First-principles data

Within r2SCAN, YPt2Al2 in I4/mmm is found to have a C11 of 148 GPa, a C12 of 128 GPa, a C13 of 124 GPa, a C33 of 187 GPa, a C44 of 42.9 GPa and a C66 of 45.4 GPa.
Y2RhIr in Fm-3m was studied in r2SCAN, where its C11 equals 168 GPa, its C12 equals 110 GPa and its C44 equals 47.4 GPa.